Simulation summary

slab of Si(111) whose top-layer atoms are each capped with one H, etch step (*Si)3Si(NH2) + HF(g) → (*Si)2SiF(NH2) + *SiH (HF breaking the Si-Si back bond), 1.15 nm² surface cell by HSE06-D3(BJ)//r2SCAN+rVV10 with a CCSD(T) cluster correction (remark: r2SCAN+rVV10 missed its lab check on barriers) -> Ea (from the adsorbed state) 2.28 eV, saddle-point energy relative to the separated-reactant asymptote 1.84 eV, reverse activation energy 2.16 eV
a-SiO₂ (4.1 OH/nm²), etch step (*O)2SiF2 + CF2(g) → (*O)SiF2-CF2-*O (CF2 inserting into the Si-O back bond; once the site has reacted with 1 HF), initial-state bond distances from one Si at the site: 1.57 and 1.58 Å to F, 1.59 and 1.61 Å to O, with the 1.61 Å bond breaking, surface cell of 1.45 nm² by rev-vdW-DF2//r2SCAN+rVV10 (remark: r2SCAN+rVV10 missed its lab check on barriers; one patch of a glass that a learned potential made; one site of one small amorphous model; the surface is metastable, as it has a lower form) -> Ea (from the adsorbed state) 0.55 eV, saddle-point energy relative to the separated-reactant asymptote 0.22 eV, reverse activation energy 1.18 eV